{"formula": "(11-20) Cu2NiRu surface", "sg": "R3m, #160", "case": "6.4 Å film", "xc": "HSE03", "remark": "doubtful: the cells may be in different spin or electronic states, so their differences needn't come from the stated change", "magnetization M [μB per atom]": 0.52}
{"formula": "V4In2CN", "sg": "P-3m1", "case": "O substituting for N, 1 in 4", "xc": "DFT (LDA)", "density of states N(E) averaged over approximately EF ± 0.4 eV [states/eV per atom]": 0.821}
{"formula": "Ti2Sn", "sg": "P63/mmc", "xc": "hybrid DFT (HSE06)", "density of states N(E) averaged over approximately EF ± 0.4 eV [states/eV per atom]": 0.444}
{"formula": "MnV2Br6", "sg": "C2/m, #12", "xc": "HSE12", "remark": "not the ground state", "calculated band gap [eV]": 4.22}
{"formula": "In3VMg2S8", "sg": "R-3m, #166", "case": "neutral interstitial magnesium, 28-atom cell", "xc": "DFT (r2SCAN)", "density of states N(E) averaged over approximately EF ± 0.4 eV [states/eV per atom]": 0.177, "spin polarization ratio near the Fermi energy [%]": 90.95, "total spin magnetic moment of the cell [Bohr magnetons]": 5.955, "largest on-site spin moment [Bohr magnetons]": 2.437}
{"formula": "(001) PbS2 surface", "sg": "Pa-3, #205", "case": "10.3 Å film", "xc": "HSE12", "IP [eV]": 4.62}
{"formula": "Al4InAs3Sb2", "sg": "Cm, #8", "xc": "DFT (r2SCAN)", "remark": "doubtful", "me* [m0]": 0.11}
{"formula": "NbTa2Hf3N6", "sg": "P3m1, #156", "case": "oxygen dopant on a nitrogen site (site 4 of 6), 1 in 24", "xc": "DFT (PBEsol)", "density of states N(E) averaged over approximately EF ± 0.4 eV [states/eV per atom]": 0.289}
{"formula": "(11-20) Cu4Ag2Ni surface", "sg": "R3m, #160", "case": "6.6 Å film", "xc": "WC", "remark": "doubtful: it includes the strain energy of another functional's geometry", "E_surf [J/m2]": 1.68}
{"formula": "VZnPt7", "sg": "Imm2", "xc": "DFT (r2SCAN)", "mean nearest-neighbour (NN) distance of platinum for a coordination number of 12 [Å]": 2.763}
{"formula": "InSn5GaBi", "sg": "P4/mmm", "xc": "DFT (PBEsol)", "average volume per atom [Å³/atom]": 25.8}
{"formula": "VCs2F4", "sg": "I4/mmm, #139", "case": "chlorine dopant on a fluorine site (next to 1 V), 1 in 20", "xc": "r2SCAN+rVV10", "remark": "not the ground state", "ΔE_sub [eV]": 2.14}